{"compound": "Fe₅GdTi₄", "space_group": "P4/mmm", "system": "(001) face", "method": "r2SCAN", "work function [eV]": 2.16}
{"compound": "MnPdPt", "space_group": "Pmm2", "method": "r2SCAN", "remark": "the magnetic order is undecided", "net magnetization [μ_B/atom]": 0.00}
{"compound": "MnO₂Sr", "space_group": "Pnma", "method": "r2SCAN+U", "volume [Å^3/atom]": 13.8}
{"compound": "Al₆CoFe₃", "space_group": "P4/mmm", "system": "(001) face", "method": "r2SCAN", "surface energy γ [J m⁻²]": 1.56}